Calculated properties

formula	space group	system	theory	shift of the outer Pt atoms toward the vacuum, relative to the slab midplane [Å]
Pt₃Ge(110) surface	I4/mcm	half a layer of Pt termination above Pt	r2SCAN meta-GGA	-0.43